DFT results

Formula, System, Theory, Remark, Energy of the proposed path's top relative to the gas-phase reactant [eV]
decomposition of surface-bound O2 to 2 surface-bound oxygen atoms on Rh(211) already carrying 7.5 O per nm², 1.07 nm² surface supercell, RPBE//rev-vdW-DF2, "the layer rearranges into a higher form than its reference, and a lower one may exist; any barrier to entering the layer is left out; no saddle, as the path falls straight to the products", -0.28
reaction PtF6* → PtF5* + F* on Si-terminated PtSi(011) (axes b < a < c) precovered with 3.8 CH3 per nm², 1.58 nm² surface supercell, rev-vdW-DF2, "this method missed its lab check on clean surfaces' barriers; any barrier to entering the layer is left out; no saddle, as the path falls straight to the products; further bonds break past the saddle; the top lies below the separated reactants or products", -6.93
reaction Ti(CH3)2Cp2* → Ti(CH3)Cp2* + CH3* on Si-terminated C54-TiSi2(111) precovered with 2.8 (Cp) per nm², 1.82 nm² surface supercell, optB88-vdW//rev-vdW-DF2, "the same calculation in rev-vdW-DF2 missed its lab check on clean surfaces' barriers; any barrier to entering the layer is left out; no saddle, and the path may rise further", -0.75